crystal, space group, method, E_f [eV atom⁻¹]
Cu2MoO5, "I4_1/a, No. 88", r2SCANh, -1.4
Cd2Sb2O7, Fd-3m, r²SCAN, -1.5
Fe2GaO4, "P4_122, No. 91", HSE, -1.8
TaV2C2, C2/m, r²SCAN, -0.6
Y2CoTi2N5, C2/m, r²SCAN, -1.3
In2GeS5, "C2/m, No. 12", r2SCAN+rVV10, -0.6
Ba2AgAu6, "I4/mmm, No. 139", r²SCAN, -0.4
WFeBi2, Cm, r2SCAN+rVV10, 0.1
K2Ba2SCl4, "P2_1/m, No. 11", r²SCAN, -2.5
Ta2PtSn3, "P-3m1, No. 164", r²SCAN, -0.2
TcMn2B, "I-4, No. 82", r²SCAN, -0.2
Ga5C, "I-4m2, No. 119", r²SCAN, 0.4
Ge5Se4S, "Pnma, No. 62", r2SCAN+rVV10, -0.2
KNbSe2, "Cm, No. 8", r2SCAN+rVV10, -1.2
ScGaO2, "P2_1/c, No. 14", r²SCAN, -2.7
MoSbO5, "Pc, No. 7", r2SCAN+rVV10, -1.8